Ni2MgSn (Fm-3m); GGA-PBEsol; B_0 129 GPa